SO<sub>2</sub>F<sub>2</sub> [No. 92]; r2SCAN+rVV10; volume: 14 Å³ per atom
Sc4Rh3Ga [P4/mmm]; DFT-r2SCAN; shear modulus: 54.8 GPa; Young's modulus: 144 GPa; Poisson ratio: 0.31; density: 6.78 g/cm³; hydrostatic bulk modulus: 127 GPa; universal anisotropy index: 0.10
Cu<sub>5</sub>Zn [No. 189]; DFT-r2SCAN (remark: metallic, and in good metals electrons carry most of the heat); bulk over shear modulus: 2.92; longitudinal sound speed: 4.98 km/s; transverse sound speed: 2.41 km/s; mean sound speed: 2.71 km/s; Debye temperature: 355 K; minimum lattice thermal conductivity: 1.1 W/(m K)
Cs<sub>4</sub>K<sub>3</sub>NaF<sub>8</sub> [No. 166]; DFT-r2SCAN; energy of formation: -2.8 eV per atom
Ta<sub>4</sub>Rh<sub>5</sub>In [No. 123]; DFT-r2SCAN; states at Fermi level with spin-orbit coupling: 0.66 per eV per atom
Tc<sub>2</sub>N [No. 194]; DFT-r2SCAN; field gradient Vzz (Tc): -2.06 ×10²¹ V/m²; field gradient's asymmetry (Tc): 0.00; quadrupole coupling size (Tc): 6.41 MHz; highest NQR line (Tc): 1.07 MHz; field gradient Vzz (N): 1.17 ×10²¹ V/m²; field gradient's asymmetry (N): 0.00
BaSrMg<sub>2</sub>Ge<sub>2</sub> [No. 99]; DFT-r2SCAN; quadrupole coupling size (Sr): 28.0 MHz; highest NQR line (Sr): 4.67 MHz; field gradient Vzz (Mg): -0.16 ×10²¹ V/m²; field gradient's asymmetry (Mg): 0.89; quadrupole coupling size (Mg): 0.752 MHz; highest NQR line (Mg): 0.203 MHz
CsKCaF<sub>4</sub> [No. 107]; DFT-r2SCAN; mean electron mass: 0.55 electron masses
Cs<sub>3</sub>ScPo<sub>3</sub> [No. 12]; r2SCAN+rVV10; field gradient Vzz (Sc): 2.38 ×10²¹ V/m²; field gradient's asymmetry (Sc): 0.01; quadrupole coupling size (Sc): 12.7 MHz; highest NQR line (Sc): 2.71 MHz
CaPd<sub>2</sub>F<sub>6</sub> [No. 15]; DFT-r2SCAN; electron density of states mass: 5.7 m_e; effective density of conduction states at 300 K: 3.4e+20 per cm³; distance to the next conduction band: 0.03 eV; hole mass: 2.4 m_e; hole density of states mass: 5.2 m_e; effective density of valence states at 300 K: 2.9e+20 per cm³
Pd8Si2Sb [C2/m]; DFT-r2SCAN; states at the Fermi level: 0.38 per eV per atom
RhPt<sub>6</sub>Sn [No. 123]; DFT-r2SCAN; electrons per atom (filled shells, Rh 4d): 8.1; band centre from the Fermi level (filled shells, Rh 4d): -2.73 eV; electrons per atom (filled shells, Pt 5d): 9.0; band centre from the Fermi level (filled shells, Pt 5d): -3.47 eV; electrons per atom (filled shells, Sn 5s): 1.4; band centre from the Fermi level (filled shells, Sn 5s): -8.77 eV
C<sub>15</sub>H<sub>12</sub>O<sub>2</sub> [No. 4]; r2SCAN+rVV10; shear modulus: 5.2 GPa; Young's modulus: 13.7 GPa; Poisson ratio: 0.31; density: 1.41 g/cm³; hydrostatic bulk modulus: 12.1 GPa; universal anisotropy index: 0.76
Sc<sub>8</sub>PSe<sub>3</sub>S<sub>4</sub> [No. 166]; DFT-r2SCAN; colour CIELAB (L*): 67; colour CIELAB (a*): 12; colour CIELAB (b*): 40; colour CIELAB (C*): 41
Sr<sub>2</sub>MgAu<sub>3</sub>Sb<sub>4</sub> [No. 115]; r2SCAN+rVV10; states at the Fermi level: 0.14 per eV per atom
CsAmTe<sub>4</sub> [No. 125]; r2SCAN+rVV10; nearest neighbours (Te–Te): 2.79 Å; nearest neighbours (Am–Te): 3.27 Å; nearest neighbours (Cs–Te): 3.91 Å
Ag<sub>6</sub>ZnAl<sub>5</sub> [No. 12]; DFT-r2SCAN; absorption of a small sphere in water (400 to 700 nm): 9.0 μm²/μm³; absorption of a small sphere in water (700 to 1350 nm): 3.6 μm²/μm³
NaIn3S5 [Pbam]; DFT-r2SCAN; electron mass (along b): 0.21 m_e; electron mass (along a): 0.22 m_e; electron mass (along c): 0.26 m_e
ordered Ta<sub>1.5</sub>Nb<sub>1.5</sub>Ru [No. 71]; DFT-r2SCAN; electrons per atom (filled shells, Ta 5d): 3.9; band centre from the Fermi level (filled shells, Ta 5d): -2.39 eV; electrons per atom (filled shells, Nb 4d): 4.2; band centre from the Fermi level (filled shells, Nb 4d): -2.38 eV; electrons per atom (filled shells, Ru 4d): 7.3; band centre from the Fermi level (filled shells, Ru 4d): -3.16 eV
NaCeBr4 [C2/m]; r2SCAN+rVV10; mean Bader basin volume (Na): 9.7 Å³; mean Bader basin volume (Ce): 21.0 Å³; mean Bader basin volume (Br): 41.9 Å³
Ra<sub>2</sub>LuSbO<sub>6</sub> [No. 225]; DFT-r2SCAN; mean Bader charge (Ra): 1.61 e; mean Bader charge (Lu): 2.20 e; mean Bader charge (Sb): 3.01 e; mean Bader charge (O): -1.41 e
TaNbC [No. 62]; DFT-r2SCAN; reflectance (450 nm): 50 %; reflectance (550 nm): 52 %; reflectance (633 nm): 53 %; reflectance (650 nm): 54 %
CuMnI<sub>4</sub> [No. 82]; r2SCAN+U+rVV10; mean Bader charge (Cu): 0.49 e; mean Bader charge (Mn): 1.15 e; mean Bader charge (I): -0.41 e
CoAuZn5 [P4/mmm]; DFT-r2SCAN; states at the Fermi level: 0.36 per eV per atom